Formula & Symmetry & System & Method & Remark & Formation energy [eV] \\
\hline
CTaTi & R3m, No. 160 & neutral C vacancy (site 1 of 2), 24-atom cell, chemical potentials of the pure elements & MACE-MPA-0 (machine-learned potential) & - & 2.5 \\
CrHfN$_3$Ti & P3m1, No. 156 & neutral Hf vacancy, 24-atom cell, chemical potentials of the pure elements & HSE06 & not the ground state; doubtful: it includes the strain energy of another functional's geometry & 1.9 \\
Ge$_2$Ni$_5$Ru$_2$Si$_2$ & P3m1, No. 156 & neutral Ni vacancy (next to 3 Ge, 5 Ni, 3 Ru and 3 Si), 33-atom cell, chemical potentials of the pure elements & TPSS & doubtful: it includes the strain energy of another functional's geometry & 1.5 \\
Ge8Si5C3 & Cm & neutral C vacancy (site 1 of 3), 48-atom cell, from the pure elements & PET-MAD-S 1.6 (machine-learned potential) & - & -0.2 \\
Hf3Ta2NbC6 & P-3m1 & neutral Ta-on-Hf antisite (site 2 of 2), 36-atom cell, from the pure elements & HSE06 & doubtful: it includes the strain energy of another functional's geometry & 0.8 \\
Cd$_6$SSe$_2$Te$_3$ & C222, No. 21 & neutral Cd vacancy (next to 2 Se and 2 Te), 24-atom cell, chemical potentials of the pure elements & r2SCAN+SOC & doubtful: it includes the strain energy of another functional's geometry & 2.9 \\
GeInPt$_5$ & P4/mmm, No. 123 & neutral Pt vacancy (12-fold site), 28-atom cell, chemical potentials of the pure elements & WC & doubtful: it includes the strain energy of another functional's geometry & 0.8 \\
Au4Ga3Sn3 & P3m1 & neutral Au vacancy (site 4 of 4), 40-atom cell, from the pure elements & HSE06 & doubtful: it includes the strain energy of another functional's geometry & 0.7 \\
P$_3$S$_4$Y$_8$ & C2/m, No. 12 & neutral interstitial H atom, 30-atom cell, chemical potentials of the pure elements & BEEF-vdW & doubtful: it includes the strain energy of another functional's geometry & -0.4 \\
MoRhZr₂ & Fm3̄m & neutral antisite Mo on the Rh sublattice, supercell size: 32 atoms, reference: pure elements & PBEsol & - & 2.1 \\
Au$_5$SbSi & P4/mmm, No. 123 & neutral interstitial Sb, 28-atom cell, chemical potentials of the pure elements & r²SCAN & doubtful & 2.6 \\
Cd$_3$HgS$_7$Zn$_3$ & R3m, No. 160 & neutral Zn vacancy (site 3 of 3), 42-atom cell, chemical potentials of the pure elements & r2SCAN+D3(BJ)-ATM & doubtful: it includes the strain energy of another functional's geometry & 4.5 \\
La2Rh4AuAs3 & P-4m2 & neutral Rh vacancy (site 2 of 3), 30-atom cell, from the pure elements & r2SCAN+SOC & doubtful: it includes the strain energy of another functional's geometry & 1.2 \\
LaPt4Ge12 & Im-3 & neutral Ge interstitial, 34-atom cell, from the pure elements & r²SCAN & - & 1.3 \\
Ta$_{13}$W$_3$ & Amm2, No. 38 & neutral Ta vacancy (site 2 of 7), in the tantalum-rich limit, using a cell of 32 atoms & r²SCAN & - & 3.3 \\
NbPt$_6$Sn & P4/mmm, No. 123 & neutral interstitial H atom, 32-atom cell, chemical potentials of the pure elements & MS-B86bl & doubtful: it includes the strain energy of another functional's geometry & 1.1 \\
Se$_8$SnTi$_2$Zr & C2/m, No. 12 & neutral Sn-on-Ti antisite defect, 36-atom cell, chemical potentials of the pure elements & HSE06+D3(BJ) & doubtful: it includes the strain energy of another functional's geometry & 2.4 \\
Al$_4$MgO$_7$ & C2/c, No. 15 & neutral O vacancy (site 3 of 4), 48-atom cell, chemical potentials of the pure elements & r2SCAN+rVV10 & - & 6.9 \\
S$_4$Se$_6$Sn$_5$ & P3m1, No. 156 & neutral S vacancy (site 4 of 4), 45-atom cell, chemical potentials of the pure elements & rVV10 & doubtful: it relaxed to a cell whose proportions differ from the given one's by over 8% & 1.1 \\
GeSi13 & P1 & neutral Si vacancy (site 3 of 7), 42-atom cell, Ge-rich & vdW-DF3-opt1 & doubtful: it includes the strain energy of another functional's geometry & 3.3 \\
CMg$_2$Sc$_6$ & Fm$\bar{3}$m, No. 225 & neutral interstitial N atom, 36-atom cell, chemical potentials of the pure elements & PBEsol & - & -4.3 \\
IrTa$_7$ & Pm$\bar{3}$, No. 200 & neutral Ir vacancy, in the tantalum-rich limit, using a cell of 32 atoms & AM05 & doubtful: it includes the strain energy of another functional's geometry & 4.3 \\
AgTl2CrCl6 & C2/m & neutral Cl interstitial, 30-atom cell, from the pure elements & HSE06 & doubtful: it includes the strain energy of another functional's geometry & 1.5 \\
CoIrRu & I4mm, No. 107 & neutral Co-on-Ru antisite defect, 27-atom cell, chemical potentials of the pure elements & PET-OMat-S (machine-learned potential) & - & 0.1 \\
Ti3Nb2Ru6Al & Pmm2 & neutral Nb vacancy (site 1 of 2), 24-atom cell, from the pure elements & PBEsol & - & 2.7 \\
Se$_2$TeZn$_3$ & P3m1, No. 156 & neutral interstitial O atom, 48-atom cell, chemical potentials of the pure elements & SevenNet-l3i5 (machine-learned potential) & - & -0.2 \\
magnesium orthogermanate (Mg$_2$GeO$_4$) & R$\bar{3}$, No. 148 & neutral Mg vacancy (site 1 of 2), 42-atom cell, chemical potentials of the pure elements & BEEF-vdW & doubtful: it includes the strain energy of another functional's geometry & 9.3 \\
BaGe$_2$Ru$_2$ & Fddd, No. 70 & neutral Ru-on-Ge antisite defect, 30-atom cell, chemical potentials of the pure elements & HSE06 & doubtful: it includes the strain energy of another functional's geometry & 3.8 \\
LaNb$_2$Ni$_9$ & C2/m, No. 12 & neutral Nb vacancy, 36-atom cell, chemical potentials of the pure elements & BEEF-vdW & doubtful: it includes the strain energy of another functional's geometry & 1.9 \\
Cd$_2$SSe & P$\bar{1}$, No. 2 & neutral Se vacancy (site 2 of 2), 36-atom cell, chemical potentials of the pure elements & WC & doubtful: it includes the strain energy of another functional's geometry & 1.8 \\
SbSc$_5$Te$_4$ & I4/m, No. 87 & neutral Sc vacancy (next to 2 Sb and 4 Te), 30-atom cell, chemical potentials of the pure elements & r²SCAN & - & 0.5 \\
H$_6$IrK$_2$Rb & Fm$\bar{3}$m, No. 225 & neutral Rb-on-K antisite defect, 30-atom cell, chemical potentials of the pure elements & PBEsol & - & 0.0 \\